We ran HSE06 ΔSCF on r2SCAN+rVV10 geometries on a surface Hf atom (bonded to 4 O and 4 F; 2.7 Å below the adsorbate-free surface's top heavy atom; one of 3 alike) beside intact adsorbed aniline on fluorinated (1̄11) face of monoclinic-phase HfO₂ carrying 18.3 fluorine atoms per square nanometer (adsorbed at a surface density of 0.76 × 10¹⁴ per cm²) (remark: its lab check passed, but had no case like this; the surface is metastable, as it has a lower form; its calibration, in a metal, may not carry over; a bond of the surface opens; less sure for a transition metal in a compound) and found that its binding energy E_b of the hafnium 4f7/2 level with respect to the vacuum level of the surface without adsorbates (calibrated to one measured line) is 24.79 eV.